Calculated properties

## CsAgPtF6 [P312]
DFT-PBEsol results
remark: without LO-TO splitting
highest optical phonon frequency at Γ: 566 1/cm

## ordered In0.5Al2.5PBi2 [Cm]
WC results
remark: doubtful: it includes the strain energy of another functional's geometry
ΔHf: -0.03 eV per atom

## LaYAl2O6 [Imm2]
PBE0@PBE results
calculated bandgap energy: 6.80 eV

## Cu4As6N12O [I-43m], at 12 GPa
DFT-r2SCAN results
magnetization M: 0.17 μB per atom